Relaxed structures from a DFT study of C on As's site at the As core of the Frank partial of vacancy type in GaAs (F-43m)

They can include metastable forms and reference structures, such as a clean host or a free molecule. Learned potentials proposed many of the starting structures, and made any amorphous part.

The defect in the dipole's cell (As307CGa308, charge -1), relaxed in r2SCAN:
616
Lattice="21.3215 -21.2769 -1.8854 20.0624 21.2769 1.9412 0 0 16.0337" pbc="T T T"
Ga 26.3 -11.047 0.029
As 26.298 -8.587 0.035
Ga 28.547 -7.618 0.012
As 33.074 -7.458 0.033
Ga 7.861 -6.639 0.042
As 28.516 -5.208 0.026
Ga 24.012 -4.545 0.042
As 7.912 -4.171 0.029
Ga 30.559 -3.881 0.037
Ga 10.276 -3.621 -0.036
Ga 3.355 -2.954 0.03
As 24.103 -2.11 0.039
Ga 29.544 -1.699 0.032
Ga 26.365 -1.224 0.021
As 3.501 -0.471 0.042
As 37.712 -0.353 0.049
As 19.11 -18.34 0.092
Ga 21.5 -17.58 0.094
As 21.59 -15.116 0.073
Ga 23.952 -14.341 0.06
Ga 16.948 -14.099 0.078
As 23.977 -11.876 0.051
As 17.003 -11.633 0.071
Ga 19.351 -10.948 0.065
Ga 12.428 -10.401 0.077
As 19.382 -8.498 0.063
As 12.445 -7.947 0.089
Ga 21.705 -7.755 0.053
Ga 14.814 -7.389 0.059
Ga 35.274 -6.263 0.052
As 21.711 -5.309 0.053
As 14.849 -4.959 0.061
Ga 17.194 -4.328 0.066
As 35.282 -3.734 0.051
Ga 37.639 -2.85 0.055
As 17.248 -1.911 0.087
Ga 19.56 -1.171 0.068
Ga 12.683 -0.591 0.085
As 12.574 1.756 0.823
Ga 9.511 7.544 1.764
As 7.384 6.178 1.933
As 14.085 7.646 1.912
As 9.547 10.011 1.87
As 16.304 11.021 1.948
Ga 11.691 11.324 1.908
Ga 27.483 -14.304 2.032
As 27.487 -11.799 2.04
Ga 29.706 -10.642 2.012
As 29.772 -8.172 2.032
Ga 25.158 -7.771 2.041
Ga 31.898 -6.789 2.041
As 25.155 -5.318 2.043
Ga 27.414 -4.388 2.03
As 31.893 -4.275 2.042
As 4.507 -3.833 2.032
Ga 6.897 -3.16 2.032
Ga 34.057 -2.935 2.048
As 27.728 -1.955 2.033
Ga 22.994 -1.248 2.048
As 7.18 -0.65 2.016
As 34.067 -0.303 2.041
Ga 4.824 0.323 2.017
Ga 31.875 0.995 2.03
As 22.985 1.18 2.045
Ga 25.292 1.954 2.032
As 5.012 2.822 1.997
As 32.154 3.479 2.022
Ga 7.447 3.607 1.993
Ga 34.541 4.034 2.024
As 25.292 4.361 2.022
As 18.494 4.529 2.02
Ga 27.638 4.928 2.02
Ga 20.79 5.302 2.015
As 34.652 6.521 2.013
As 27.72 7.361 2.005
As 20.834 7.741 1.99
Ga 30.099 7.866 2.007
Ga 23.148 8.478 1.995
Ga 16.322 8.575 1.96
As 30.122 10.323 1.999
As 23.181 10.922 1.981
Ga 25.52 11.604 1.988
Ga 18.606 11.862 1.964
As 25.559 14.051 1.977
As 18.636 14.321 1.955
Ga 20.974 15.104 1.966
As 21.046 17.565 1.958
As 22.698 -18.406 2.098
Ga 17.942 -17.489 2.095
As 25.133 -15.151 2.066
As 18.066 -15.009 2.081
Ga 20.43 -14.278 2.079
As 20.484 -11.814 2.069
As 13.546 -11.333 2.071
Ga 22.823 -11.048 2.058
Ga 15.9 -10.713 2.075
As 22.846 -8.588 2.055
As 15.923 -8.263 2.076
As 8.957 -7.565 2.054
Ga 18.272 -7.621 2.068
Ga 11.306 -6.96 2.063
As 18.296 -5.184 2.072
As 11.322 -4.477 2.068
Ga 20.61 -4.453 2.06
Ga 13.73 -4.106 2.062
As 20.688 -2.016 2.062
As 13.703 -1.71 2.063
Ga 16.081 -1.071 2.073
Ga 38.954 0.456 2.052
As 16.243 1.32 2.073
Ga 18.508 2.101 2.054
Ga 13.946 5.246 2.125
As 11.524 4.742 2.454
As 12.726 1.529 3.333
As 10.858 6.86 3.66
Ga 12.898 8.264 3.898
As 12.892 10.702 3.922
As 15.148 14.247 3.943
As 17.503 17.599 3.948
As 19.971 20.878 3.948
Ga 26.29 -11.05 4.045
As 26.291 -8.587 4.047
As 12.447 -7.933 4.044
Ga 28.524 -7.589 4.027
As 33.079 -7.474 4.043
As 28.504 -5.188 4.039
Ga 24.016 -4.546 4.05
Ga 30.557 -3.88 4.042
As 35.282 -3.736 4.05
Ga 3.356 -2.955 4.027
Ga 29.543 -1.698 4.012
Ga 26.367 -1.23 4.045
As 3.507 -0.472 3.997
Ga 1.169 0.398 3.994
As 30.534 0.501 4.038
Ga 35.361 0.518 4.037
As 26.396 1.151 4.046
Ga 21.847 2.021 4.047
Ga 15.031 2.122 4.007
As 8.571 2.619 4.048
As 35.619 3.051 4.033
Ga 3.778 3.648 3.986
As 28.73 4.119 4.044
As 21.892 4.455 4.029
Ga 31.118 4.482 4.038
Ga 24.202 5.192 4.038
Ga 17.416 5.346 4.042
As 31.208 6.94 4.017
Ga 33.573 7.483 4.02
As 24.264 7.622 4
As 17.432 7.78 3.985
Ga 26.604 8.276 3.987
Ga 19.725 8.584 3.998
As 26.638 10.71 3.986
As 19.745 11.034 3.975
Ga 29.012 11.253 4
Ga 15.128 11.765 3.951
Ga 22.07 11.797 3.983
As 22.119 14.254 3.972
Ga 24.472 14.971 3.983
Ga 17.465 15.128 3.956
Ga 19.872 18.4 3.957
As 19.117 -18.341 4.102
Ga 21.512 -17.584 4.107
As 21.59 -15.12 4.085
Ga 23.952 -14.348 4.075
Ga 16.946 -14.104 4.083
As 23.971 -11.881 4.064
As 17.003 -11.639 4.076
Ga 19.351 -10.95 4.073
Ga 12.435 -10.388 4.059
As 19.383 -8.499 4.07
Ga 21.708 -7.756 4.06
Ga 14.811 -7.361 4.084
Ga 7.857 -6.631 4.059
Ga 35.276 -6.267 4.058
As 21.714 -5.31 4.062
As 14.835 -4.922 4.093
Ga 17.187 -4.317 4.075
As 7.902 -4.159 4.062
Ga 37.639 -2.85 4.063
As 24.103 -2.112 4.054
As 17.24 -1.899 4.064
Ga 19.553 -1.161 4.054
Ga 12.705 -0.759 4.112
As 37.711 -0.352 4.054
Ga 8.249 0.122 4.143
As 19.546 1.27 4.087
As 15.157 4.513 4.079
Ga 10.269 -3.631 4.175
Ga 11.042 3.149 4.225
As 10.355 -1.211 4.811
Ga 28.611 1.828 4.799
Ga 9.592 7.299 5.795
As 9.61 9.858 5.838
As 7.364 6.139 5.906
As 13.989 7.519 5.94
Ga 11.69 11.299 5.926
As 27.499 -11.813 6.04
Ga 29.73 -10.678 5.96
As 29.78 -8.196 6.005
Ga 31.897 -6.789 6.039
Ga 27.414 -4.381 6.047
As 31.892 -4.271 6.046
As 4.47 -3.847 6.042
As 27.746 -1.951 6.047
As 34.126 -0.334 6.049
Ga 4.67 0.339 6.03
Ga 31.933 0.874 6.039
As 22.937 1.171 6.048
Ga 25.216 1.914 6.038
As 4.964 2.819 6.002
As 32.151 3.415 6.03
Ga 7.391 3.594 6.025
Ga 34.526 4.024 6.035
As 25.326 4.344 6.028
Ga 27.658 5.062 6.025
Ga 20.794 5.292 6.042
As 34.649 6.513 6.026
As 27.705 7.46 6.012
As 20.85 7.735 5.999
Ga 30.102 7.886 6.015
Ga 16.242 8.509 5.981
Ga 23.161 8.481 6.003
As 30.129 10.339 6.007
As 23.185 10.923 5.99
As 16.28 10.976 5.962
Ga 25.529 11.587 5.997
Ga 18.586 11.841 5.975
As 25.561 14.041 5.99
As 18.626 14.306 5.964
Ga 20.967 15.097 5.972
As 21.045 17.56 5.962
As 22.707 -18.405 6.119
Ga 17.94 -17.488 6.101
As 25.15 -15.151 6.079
As 18.064 -15.008 6.09
Ga 20.427 -14.277 6.087
Ga 27.513 -14.323 6.055
As 20.483 -11.813 6.078
As 13.536 -11.312 6.077
Ga 22.82 -11.046 6.068
Ga 15.897 -10.724 6.079
As 22.845 -8.586 6.065
As 15.923 -8.278 6.076
Ga 25.157 -7.767 6.052
As 8.972 -7.569 6.061
Ga 18.269 -7.624 6.074
Ga 11.357 -7.085 6.076
As 25.155 -5.314 6.054
As 18.29 -5.189 6.075
As 11.409 -4.657 6.082
Ga 20.604 -4.456 6.064
Ga 13.74 -3.987 6.097
Ga 6.837 -3.16 6.063
Ga 34.072 -2.952 6.055
As 20.656 -2.021 6.066
As 13.844 -1.539 6.136
Ga 22.968 -1.257 6.054
Ga 16.197 -1.021 6.085
As 6.928 -0.634 6.081
Ga 38.964 0.454 6.059
As 16.032 1.379 6.129
Ga 18.369 2.115 6.077
As 18.494 4.539 6.07
Ga 13.893 5.066 6.075
As 12.117 3.408 6.374
As 10.383 -1.176 7.34
Ga 28.61 1.83 7.273
As 10.73 6.825 7.858
Ga 12.834 8.189 7.946
As 12.878 10.656 7.937
Ga 26.301 -11.047 8.049
Ga 28.547 -7.62 8.026
As 28.517 -5.209 8.04
Ga 10.28 -3.605 7.982
Ga 3.356 -2.952 8.049
Ga 29.544 -1.7 8.049
Ga 26.364 -1.225 8.037
Ga 8.33 0.214 7.967
Ga 1.168 0.4 8.037
As 30.531 0.501 8.038
As 26.395 1.156 8.032
As 19.559 1.264 8.049
As 35.619 3.048 8.038
Ga 3.795 3.649 8.017
As 28.728 4.126 8.011
As 21.903 4.453 8.047
Ga 31.119 4.483 8.017
Ga 24.209 5.192 8.019
As 31.208 6.942 8.018
Ga 33.569 7.498 8.024
As 24.263 7.622 8.014
As 17.439 7.778 7.984
Ga 26.603 8.274 8.033
Ga 19.731 8.581 7.993
As 26.636 10.708 8.012
As 19.745 11.03 7.981
Ga 29.007 11.252 8.01
Ga 15.109 11.752 7.959
Ga 22.068 11.792 7.99
As 15.143 14.242 7.952
As 22.11 14.247 7.981
Ga 24.458 14.961 7.987
Ga 17.462 15.127 7.964
As 17.506 17.6 7.956
Ga 19.88 18.404 7.965
As 19.999 20.883 7.957
As 19.11 -18.341 8.108
Ga 21.5 -17.579 8.111
As 21.591 -15.116 8.09
Ga 23.953 -14.341 8.081
Ga 16.948 -14.099 8.093
As 23.977 -11.877 8.068
As 17.003 -11.633 8.086
Ga 19.351 -10.948 8.081
Ga 12.428 -10.398 8.093
As 26.299 -8.587 8.051
As 19.382 -8.497 8.078
As 12.445 -7.944 8.105
Ga 21.705 -7.754 8.069
As 33.074 -7.46 8.05
Ga 14.812 -7.378 8.074
Ga 7.864 -6.632 8.061
Ga 35.275 -6.264 8.069
As 21.71 -5.308 8.068
As 14.843 -4.945 8.075
Ga 24.012 -4.544 8.057
Ga 17.191 -4.321 8.081
As 7.916 -4.162 8.05
Ga 30.559 -3.882 8.051
As 35.282 -3.735 8.067
Ga 37.64 -2.851 8.072
As 24.101 -2.109 8.054
As 17.241 -1.904 8.102
Ga 19.554 -1.166 8.084
Ga 12.696 -0.565 8.123
As 3.504 -0.468 8.063
As 37.712 -0.353 8.065
Ga 35.361 0.516 8.061
Ga 21.856 2.019 8.053
As 8.597 2.808 8.056
As 15.096 4.528 8.128
Ga 17.371 5.347 8.084
Ga 14.93 2.127 8.244
Ga 10.776 4.298 8.206
As 12.582 1.75 8.961
Ga 9.5 7.554 9.812
As 9.543 10.017 9.895
Ga 11.692 11.323 9.934
Ga 29.703 -10.633 10.039
As 29.769 -8.165 10.049
Ga 27.414 -4.388 10.044
As 4.509 -3.832 10.05
As 27.728 -1.955 10.046
Ga 4.825 0.324 10.043
Ga 31.874 0.995 10.046
Ga 25.291 1.954 10.048
As 5.007 2.821 10.041
As 32.154 3.479 10.037
Ga 34.541 4.034 10.039
As 25.292 4.361 10.04
Ga 27.638 4.928 10.037
As 7.381 6.176 9.964
As 34.652 6.521 10.029
As 27.721 7.362 10.022
As 14.086 7.65 9.955
As 20.836 7.742 10.011
Ga 30.099 7.867 10.024
Ga 23.15 8.479 10.014
Ga 16.326 8.576 9.985
As 30.122 10.324 10.015
As 23.183 10.923 9.999
As 16.304 11.022 9.969
Ga 25.522 11.607 10.005
Ga 18.607 11.863 9.982
As 25.562 14.055 9.994
As 18.636 14.321 9.972
Ga 20.975 15.105 9.983
As 21.047 17.566 9.976
As 22.687 -18.406 10.119
Ga 17.94 -17.489 10.111
As 25.133 -15.15 10.087
As 18.065 -15.009 10.097
Ga 20.429 -14.277 10.095
Ga 27.484 -14.3 10.063
As 20.484 -11.813 10.085
As 27.486 -11.794 10.06
As 13.547 -11.333 10.086
Ga 22.823 -11.047 10.074
Ga 15.899 -10.711 10.089
As 22.846 -8.587 10.07
As 15.922 -8.26 10.088
Ga 25.158 -7.77 10.057
As 8.958 -7.564 10.071
Ga 18.271 -7.619 10.083
Ga 11.307 -6.957 10.079
Ga 31.897 -6.786 10.058
As 25.155 -5.317 10.058
As 18.295 -5.183 10.085
As 11.324 -4.475 10.084
Ga 20.609 -4.451 10.075
As 31.892 -4.272 10.057
Ga 13.731 -4.099 10.084
Ga 6.899 -3.153 10.056
Ga 34.057 -2.934 10.064
As 20.686 -2.015 10.076
As 13.703 -1.704 10.097
Ga 22.993 -1.247 10.063
Ga 16.081 -1.07 10.098
As 7.186 -0.64 10.053
As 34.067 -0.303 10.057
Ga 38.954 0.456 10.068
As 22.983 1.18 10.059
As 16.255 1.318 10.103
Ga 18.516 2.1 10.076
Ga 7.444 3.599 10.082
As 18.499 4.529 10.082
Ga 20.793 5.303 10.052
Ga 13.962 5.252 10.158
As 11.561 4.706 10.618
As 12.743 1.529 11.496
As 10.858 6.882 11.695
As 12.894 10.706 11.946
Ga 28.523 -7.585 12.046
Ga 3.354 -2.957 12.045
Ga 29.543 -1.697 12.032
As 3.504 -0.475 12.016
Ga 1.167 0.398 12.012
Ga 15.053 2.114 12.043
As 35.618 3.051 12.048
Ga 3.762 3.648 12.013
As 31.209 6.94 12.034
Ga 33.574 7.484 12.036
As 24.265 7.623 12.018
As 17.425 7.775 12.009
Ga 12.91 8.269 11.957
Ga 26.605 8.277 12.004
Ga 19.719 8.579 12.016
As 26.638 10.711 12.003
As 19.743 11.031 11.993
Ga 29.013 11.253 12.016
Ga 15.127 11.768 11.973
Ga 22.068 11.795 12
As 15.149 14.249 11.961
As 22.119 14.253 11.99
Ga 24.472 14.972 12
Ga 17.465 15.129 11.974
As 17.504 17.599 11.965
Ga 19.872 18.401 11.974
As 19.971 20.878 11.965
As 19.111 -18.341 12.119
Ga 21.502 -17.583 12.124
As 21.588 -15.119 12.102
Ga 23.948 -14.345 12.093
Ga 16.946 -14.104 12.099
As 23.969 -11.879 12.081
As 17.003 -11.638 12.091
Ga 26.287 -11.045 12.064
Ga 19.351 -10.949 12.089
Ga 12.435 -10.389 12.076
As 26.29 -8.583 12.064
As 19.383 -8.499 12.085
As 12.448 -7.935 12.06
Ga 21.707 -7.756 12.076
As 33.078 -7.466 12.06
Ga 14.813 -7.366 12.099
Ga 7.855 -6.635 12.075
Ga 35.276 -6.264 12.075
As 21.714 -5.31 12.077
As 28.502 -5.185 12.056
As 14.838 -4.93 12.108
Ga 24.016 -4.546 12.066
Ga 17.189 -4.322 12.092
As 7.901 -4.165 12.08
Ga 30.557 -3.879 12.059
As 35.282 -3.734 12.066
Ga 37.639 -2.849 12.08
As 24.104 -2.112 12.069
As 17.244 -1.904 12.083
Ga 19.557 -1.164 12.072
Ga 26.368 -1.23 12.061
As 37.71 -0.351 12.07
As 30.534 0.501 12.055
Ga 35.36 0.518 12.053
As 26.396 1.151 12.061
As 19.556 1.266 12.106
Ga 21.854 2.019 12.065
As 8.674 2.644 12.118
As 28.732 4.119 12.059
As 21.9 4.453 12.056
Ga 31.12 4.482 12.054
Ga 24.207 5.192 12.06
Ga 17.359 5.341 12.088
Ga 10.268 -3.639 12.191
Ga 12.714 -0.774 12.165
Ga 8.274 0.158 12.174
As 15.088 4.504 12.155
Ga 11.213 3.212 12.594
As 10.355 -1.226 12.829
Ga 28.611 1.828 12.816
Ga 9.601 7.313 13.824
As 7.372 6.137 13.926
As 9.609 9.872 13.859
Ga 11.689 11.31 13.947
Ga 29.728 -10.669 13.976
As 29.779 -8.188 14.025
Ga 4.671 0.339 14.046
As 4.958 2.818 14.017
As 32.152 3.415 14.046
Ga 7.389 3.583 14.026
As 25.334 4.343 14.045
Ga 27.664 5.062 14.042
As 34.649 6.513 14.043
As 13.991 7.436 13.958
As 27.706 7.46 14.029
As 20.848 7.733 14.016
Ga 30.103 7.886 14.032
Ga 16.207 8.495 13.995
Ga 23.159 8.48 14.02
As 30.13 10.339 14.023
As 23.183 10.921 14.006
As 16.275 10.968 13.979
Ga 25.526 11.585 14.013
Ga 18.579 11.836 13.991
As 25.559 14.038 14.007
As 18.624 14.303 13.981
Ga 20.965 15.095 13.989
As 21.043 17.558 13.979
As 22.7 -18.405 14.133
Ga 17.938 -17.487 14.119
As 25.148 -15.15 14.093
As 18.062 -15.007 14.107
Ga 20.426 -14.276 14.104
Ga 27.513 -14.32 14.062
As 20.481 -11.812 14.095
As 27.499 -11.809 14.055
As 13.536 -11.313 14.094
Ga 22.819 -11.044 14.085
Ga 15.898 -10.727 14.095
As 22.845 -8.585 14.082
As 15.925 -8.282 14.092
Ga 25.156 -7.765 14.07
As 8.971 -7.573 14.077
Ga 18.27 -7.627 14.091
Ga 11.356 -7.091 14.092
Ga 31.895 -6.784 14.057
As 25.155 -5.313 14.071
As 18.292 -5.192 14.092
As 11.411 -4.666 14.097
Ga 20.606 -4.459 14.082
Ga 27.414 -4.381 14.066
As 31.891 -4.267 14.064
Ga 13.746 -4.011 14.118
As 4.47 -3.849 14.058
Ga 6.837 -3.161 14.076
Ga 34.072 -2.95 14.072
As 20.661 -2.025 14.083
As 27.747 -1.951 14.064
Ga 22.972 -1.259 14.071
Ga 16.204 -1.031 14.106
As 6.929 -0.635 14.087
As 34.127 -0.333 14.066
Ga 38.962 0.454 14.076
Ga 31.934 0.874 14.056
As 22.941 1.168 14.066
Ga 25.219 1.913 14.055
Ga 18.384 2.11 14.098
Ga 34.526 4.024 14.051
As 18.482 4.536 14.09
Ga 13.605 4.914 14.093
Ga 20.784 5.292 14.06
As 13.857 -1.572 14.165
As 16.06 1.368 14.151
C 11.935 3.918 14.226
Ga 28.611 1.83 15.29
As 10.373 -1.196 15.352
Ga 10.901 4.211 15.825
As 10.763 6.817 15.862
Ga 12.836 8.201 15.922
Ga 8.332 0.218 15.965
As 8.649 2.803 16.021
Ga 3.784 3.649 16.024
As 28.731 4.126 16.029
Ga 31.121 4.483 16.035
Ga 24.213 5.191 16.032
As 31.208 6.941 16.035
Ga 33.57 7.498 16.041
As 24.263 7.621 16.029
As 17.428 7.775 15.992
Ga 26.603 8.273 16.05
Ga 19.721 8.576 16.007
As 12.886 10.666 15.951
As 26.634 10.706 16.029
As 19.741 11.026 15.996
Ga 29.006 11.249 16.027
Ga 15.111 11.76 15.972
Ga 22.064 11.789 16.006
As 15.145 14.247 15.969
As 22.107 14.245 15.997
Ga 24.456 14.959 16.004
Ga 17.463 15.129 15.98
As 17.506 17.602 15.973
Ga 19.879 18.404 15.982
As 19.997 20.882 15.973
Ga 1.166 0.399 16.052
As 30.532 0.502 16.055
Ga 35.361 0.516 16.078
As 26.397 1.156 16.051
As 19.566 1.259 16.07
Ga 21.861 2.017 16.072
As 35.618 3.048 16.056
As 15.011 4.528 16.092
As 21.908 4.451 16.055
Ga 17.304 5.343 16.073
Ga 14.94 2.135 16.235
